Calculated properties

[r²SCAN+rVV10] polar o-ZrO2 with 6.25% of the cations replaced by Sc and 1.56% of the O sites left vacant as compensation, ε = +2% (biaxial), (111) film, Zr30Sc2O63 SQS supercell, uniform P reversal, oxygen moving across the cation planes via a Pbcm structure (remark: not checked against measurements): activation barrier for ferroelectric switching = 147.2 meV per formula unit, energy of the polarization-reversed state with respect to the starting state, for a fixed dopant arrangement = -3.1 meV per formula unit, ferroelectric polarization Ps along c, half of the total reversal 2P_s = 70.3 μC cm⁻², out-of-plane spontaneous polarisation = 39.9 μC cm⁻²
[LDA] polar o-HfO2 with 9.38% of the cations replaced by Co and 4.69% of the O sites left vacant as compensation, zero pressure, single Hf29Co3O61 SQS realization, uniform (no nucleation or domain walls) switching through the tetragonal phase (remark: not checked against measurements): activation barrier for ferroelectric switching = 19.1 meV per formula unit, energy of the polarization-reversed state with respect to the starting state, for a fixed dopant arrangement = 1.6 meV per formula unit